MoF6* + Zn* → MoF5* + ZnF* on Mo(110) by rev-vdW-DF2 (remark: this method missed its lab check; an adsorbed state has a lower form, perhaps behind a barrier; only an estimate, as no saddle converged; further bonds break past the saddle) → activation energy relative to the separately adsorbed reactants 0.63 eV
CCHCH2CCCH2CH2CHO* + O* → CCHCH2CCCH2CH2CO* + OH* on Ru(0001) by optB88-vdW//rev-vdW-DF2 (remark: the same calculation in rev-vdW-DF2 missed its lab check; a lower path, on which other bonds change too, may exist) → activation energy relative to the separately adsorbed reactants 1.71 eV